DFT results

CuAuZnSnSe4 [I-4] was studied in HSE, where its volume equals 24.8 Å³ per atom.
Within HSE, Mg2ScNbO6 [C2/m] is found to have a theoretical band gap of 4.14 eV.
GaAl3AsBi3 [#156] was studied in r²SCAN+SOC, where its formation energy equals -0.03 eV per atom.
Within DD-r²SCANH, BaSrBi2S5 [#8] (+1.2% shear deformation between [100] and [010]) is found to have a theoretical smallest direct gap of 2.255 eV.
Ti3Au [#123] ((001) in-plane biaxial strain of +2%) was studied in r²SCAN, where its strain normal to the (001) plane equals -3.479 %.
MgSn [#221] was studied in GGA-PBEsol, where its volume equals 23.5 Å³ per atom.
Within r²SCAN+D3(BJ), TiP2O6F2 [#164] ((0001) in-plane biaxial strain of -1.5%) is found to have a theoretical smallest direct gap of 2.894 eV.
ordered SnS0.4Se0.4Te0.2 [#160] was studied in r²SCAN, where its formation energy equals -0.37 eV per atom.
Within r²SCAN, CaPbO2S [#99] is found to have a formation energy of -1.69 eV per atom.
NbCo4Al [#216] (+0.75% axial strain in the [001] direction) was studied in GGA-PBEsol, where its density of states within about 0.2 eV of the Fermi level equals 1.235 states/eV per atom, its energy relative to the unstrained cell equals 0.455 meV/atom and its uniaxial stress, positive in tension equals 1.610 GPa.
PdAuZn [Cm] was studied in GGA-PBEsol, where its density of states within about 0.2 eV of the Fermi level equals 0.221 states/eV per atom, its shear modulus (Hill average) equals 49.01 GPa, its Young's modulus (Hill average) equals 133.9 GPa, its Poisson's ratio (Hill average) equals 0.366, its longitudinal speed of sound in a polycrystal equals 4.127 km/s and its transverse speed of sound in a polycrystal equals 1.895 km/s.
Within r²SCAN, bismuth chromite (BiCrO3) [#167] (remark: not the ground state) is found to have a mean electron effective mass of 0.50 electron masses.
Zn4S2SeTe [Pm] (-1.6% uniaxial strain along [100]) was studied in r²SCAN, where its volume equals 22.3 Å³ per atom.
Mg3Y6Al2In [#71] was studied in r²SCAN (remark: without LO-TO splitting), where its highest zone-center phonon frequency equals 253 cm⁻¹.
černýite (copper cadmium tin sulfide) was studied in GGA-PBEsol, where its formation energy equals -0.45 eV per atom.
Within HSE, ordered Al0.5Ga0.5VO4 [#12] is found to have a theoretical band gap of 4.85 eV.
Within rev-vdW-DF2, wurtzite-derived Mg2SbN3 [#36] is found to have a volume of 14.2 Å³ per atom.
Si3Te4 [#166] was studied in r²SCAN+rVV10, where its lowest optical phonon at the zone centre (negative if imaginary) equals 39.48 cm⁻¹.
In3GaSeS3 [Pm] (-3% biaxial strain in the (001) plane) was studied in r²SCAN, where its theoretical smallest direct gap equals 1.996 eV.
Within HSE, Ca2VAsO7 [Cm] is found to have a theoretical band gap of 5.28 eV.
CaGeAs2 [#122] was studied in OFR2, where its formation energy equals -0.52 eV per atom.
W2NbCN2 [Imm2] was studied in HSE, where its formation energy equals -0.40 eV per atom.
ZrPdAuZn [#216] was studied in SCAN, where its density of states within about 0.2 eV of the Fermi level equals 0.558 states/eV per atom and its mean Fermi velocity equals 5.670 10⁵ m/s.
Within GGA-PBEsol, Sc4SiSe3 [#139] (+1% axial strain in the [100] direction) (remark: without LO-TO splitting) is found to have a highest zone-center phonon frequency of 361 cm⁻¹.
Cu2ZnGeTe3S [Cm] was studied in HISS, where its theoretical band gap equals 0.73 eV.
Within r²SCAN, RbLi2CuSe2 [I4mm] is found to have a formation energy of -1.09 eV per atom.
Within MACE-MPA-0 (machine-learned potential), Rb2Li2PbO4 [#12] is found to have a formation energy of -1.53 eV per atom.
ordered Ag2TiSTe1.5Se0.5 [#1] was studied in PET-OMat-S (machine-learned potential), where its shear modulus (Hill average) equals 9.49 GPa, its Young's modulus (Hill average) equals 26.35 GPa, its Poisson's ratio (Hill average) equals 0.388, its longitudinal speed of sound in a polycrystal equals 3.132 km/s, its transverse speed of sound in a polycrystal equals 1.340 km/s and its elastic Debye temperature equals 149.2 K.
Within MACE-MPA-0 (machine-learned potential), Zr3ZnGa3Ge2 [#189] is found to have a bulk modulus of 109 GPa.
ordered HgS0.25Se0.5Te0.25 [#25] was studied in r²SCAN, where its volume equals 30.1 Å³ per atom.
Within LDA, MgAl2B2O7 [#155] (remark: doubtful: it includes the strain energy of another functional's geometry) is found to have a formation energy of -3.02 eV per atom.
Within LAK, Ta8ZrNb [#2] is found to have a density of states within about 0.4 eV of the Fermi level of 1.303 states/eV per atom.